Calculated properties

Compound	Symmetry	Functional	Result
CaLa<sub>3</sub>P<sub>4</sub>	Pm-3m	r2SCAN+rVV10	volume 27.1 Å³/atom
LiTlSrF<sub>6</sub>	P312	r²SCAN	electron mass (in the ab plane) 0.84 m_e; electron mass (along c) 0.92 m_e
ZnIn<sub>2</sub>Te<sub>2</sub>S<sub>2</sub>	C2	r2SCAN+rVV10	distance to the next valence band 0.46 eV
RhPd2Be3	P4/mmm	r²SCAN	electrons per atom (filled shells, Rh 4d) 8.3; band centre from the Fermi level (filled shells, Rh 4d) -2.88 eV; electrons per atom (filled shells, Pd 4d) 9.2; band centre from the Fermi level (filled shells, Pd 4d) -3.86 eV
Zn<sub>2</sub>WMoO<sub>6</sub>	P2<sub>1</sub>/c	r2SCAN+U	elastic constant (C46) 8.0 GPa
SrLa5	P4/mmm	r²SCAN	nearest neighbours (La–La) 3.72 Å; nearest neighbours (Sr–Sr) 3.81 Å
SnSeS	Pmn2<sub>1</sub>	r2SCAN+rVV10	electron mass (along b) 0.31 m_e; electron mass (along a) 0.41 m_e; electron mass (along c) 0.51 m_e
Sr<sub>4</sub>As<sub>2</sub>Se	Fd-3m	r2SCAN+rVV10	nearest neighbours (Sr–As) 3.08 Å; nearest neighbours (Sr–Se) 3.08 Å
Ta7W	R-3m	r²SCAN	formation energy -0.02 eV/atom
AgAu<sub>5</sub>Zn<sub>4</sub>	P4/mmm	r²SCAN	formation energy -0.20 eV/atom
Ti<sub>2</sub>AgC	R-3m	r²SCAN	plasma frequency 3.11 eV; rms Fermi velocity 2.82 ×10⁵ m/s; resistivity times mean free path 15.8 ×10⁻¹⁶ Ω m²; lowest plasma frequency 2.19 eV; highest plasma frequency 3.49 eV; resistivity times mean free path along best axis 12.6 ×10⁻¹⁶ Ω m²
Cr2SbTe6	P-31m	r2SCAN+rVV10	states at Fermi level with spin-orbit coupling 0.38 per eV per atom